Calculated properties

formula, symmetry, system, theory, remark, enthalpy relative to the Cmmm structure [meV/atom]
CoCu, Pm-3m, at 10 GPa, LDA, doubtful: it includes the strain energy of another functional's geometry, 62.32